Task: estimate the ωB97X-D3(BJ) result for the homogeneous gas-phase protolytic reaction between AlCl2F and HF producing AlClF2 and HCl.
Answer: Al-Cl distance (reacting bond in the first reactant) 2.06 Å, Al-Cl Mayer bond order (reacting bond in the first reactant) 1.27, Hirshfeld charge on the Al in the first reactant 0.64 e, H-F distance (reacting bond in the second reactant) 0.93 Å and H-F Mayer bond order (reacting bond in the second reactant) 0.97

Task: estimate the ωB97X-D3(BJ) result for the BCl(CH3)2 + Al(CH3)3 → B(CH3)3 + Al(CH3)2Cl TS (ligand exchange, gas phase) (singlet reaction channel).
Answer: Al-Cl distance (forming bond) 2.43 Å and Al-Cl Mayer bond order (forming bond) 0.41